Computed values

Q: What does PBE0-D3(BJ)//ωB97X-D3(BJ) give for gaseous MoMe2 (name: dimethylmolybdenum) (remark: not checked against measurements; a ground state's spin is unsure)?
A: The adiabatic electron affinity (AEA) is 0.47 eV and the vertical detachment energy (VDE) of the anion is 2.04 eV.

Q: What does r2SCAN+rVV10 give for polar o-ZrO2 with 3.12% of the cations replaced by Ba and 1.56% of the O sites left vacant as compensation (Zr31BaO63 SQS (one configuration), (001) film strained biaxially by +3%, collective polarization reversal, anions crossing the cation planes, Pbcm-mediated)?
A: The V/N_cation at the transition state is 34.46 Å³ and the calculated E_g (at the transition state) is 3.25 eV.

Task: estimate the DD-RSH-CAM result for a substitutional Ir impurity at the Si site (IrSi) in 4H-SiC (Wyckoff 2b site, 4-fold coordinated by C, mean neighbour distance 1.89 Å).
Answer: r_min(Ir–C), charge state q = -2 2.06 Å and Δr(Ir) from the lattice site, q = -2 0.01 Å

Q: What does scalar-relativistic r2SCAN give for the potassium–thallium neutral-atom pair in isolation (Φ = V/V_C, with V_C the bare-nucleus Coulomb repulsion, lowest electronic state found) (remark: not checked against measurements)?
A: The screening function at r = 0.7 Å is 0.0227, the screening function at r = 0.8 Å is 0.0157 and the screening function at r = 0.9 Å is 0.0111.

Q: What does PBEsol on HSE06 geometries give for antisite Al on the N sublattice (AlN) in wurtzite AlN (charge 0, spin 1, about C3v symmetry, nucleus: Al with 4 Al at 2.29 to 2.33 Å, part of the defect and with the most spin)?
A: The e²qQ/h of ²⁷Al is -24.3 MHz and the atomic spin population (Voronoi partitioning) is 0.725 electrons.

Q: What does HSE06 + one-dimensional multiphonon theory give for the Zn–vacancy complex (ZnGa–VO) in InGaZnO4 [P2/m, No. 10] (ordered-cation model, O site with local environment Ga×2, Zn×2, mean 1.99 Å, N↑ − N↓ equivalent to 1 μB at q = 0 and 0 μB at q = -1) (remark: one charge is never the lowest (negative U); such values missed their lab check badly, and real capture can be far faster)?
A: The electron capture cross section by direct multiphonon emission at 300 K for the defect in charge state 0 is 2e-16 cm², the electron capture cross section by direct multiphonon emission at 150 K for the defect in charge state 0 is 1.5e-18 cm², the electron capture cross section by direct multiphonon emission at 450 K for the defect in charge state 0 is 1.3e-15 cm², the electron trapping coefficient at 300 K via direct multiphonon emission, trap charge state 0 prior to capture is 4.8e-09 cm³/s and the thermal activation energy of σ_n near 300 K, electron capture at q = 0 is 0.14 eV.

Q: What does ωB97X-D3(BJ) give for the gas-phase silylation Rh(C2H4)2(acac) + Si2H6 → Rh(C2H4)2(SiH3) + SiH3OC(CH3)(CHC(CH3)(O)) (acac: acetylacetonate)?
A: The relative entropy ΔS of the singlet TS in step 1 of 2 at 298 K and 1 bar (separated reactants as zero) is -176.3 J/(mol K) and the zero-point part of the activation enthalpy with respect to the separated reactants in step 1 of the 2-step singlet mechanism is 8.6 kJ/mol.

Q: What does LAK on r2SCAN geometries give for an O atom (bonded to 1 In, 1 Ga and 2 Zn at 1.84 to 2.34 Å) in amorphous In-Ga-Zn oxide (In:Ga:Zn = 1:3:6) (defect-free, quenched sample 1) (remark: such values missed their lab check; a learned potential made the glass)?
A: The ¹⁷O quadrupolar coupling constant C_Q is -3.32 MHz.